{"formula": "La3WO7", "sg": "P21/m, no. 11", "xc": "r2SCAN+U shifted to the HSE06 gap", "refractive index at long wavelengths": 2.20, "electronic permittivity": 4.84, "refractive index at 589 nm": 2.30, "birefringence at long wavelengths": 0.055, "birefringence at 589 nm": 0.185, "onset of direct absorption at 1 per μm [eV]": 2.26}
{"formula": "Rb4I2BrCl", "sg": "P2/m, no. 10", "xc": "r2SCAN shifted to the HSE06 gap + spin-orbit coupling", "refractive index at long wavelengths": 1.65, "electronic permittivity": 2.72, "refractive index at 589 nm": 1.68, "birefringence at long wavelengths": 0.005, "birefringence at 589 nm": 0.006, "Abbe number": 31}
{"formula": "Rb2TbSbTe4", "sg": "P2/m, no. 10", "xc": "r2SCAN+rVV10 shifted to the HSE06 gap", "refractive index at long wavelengths": 2.97, "electronic permittivity": 8.83, "refractive index at 589 nm": 3.96, "birefringence at long wavelengths": 0.384, "birefringence at 589 nm": 1.199, "onset of direct absorption at 1 per μm [eV]": 1.93}
{"formula": "BaSr2PbO5", "sg": "Immm, no. 71", "xc": "r2SCAN shifted to the HSE06 gap", "refractive index at long wavelengths": 1.97, "electronic permittivity": 3.89, "refractive index at 589 nm": 2.03, "birefringence at long wavelengths": 0.032, "birefringence at 589 nm": 0.031, "Abbe number": 22}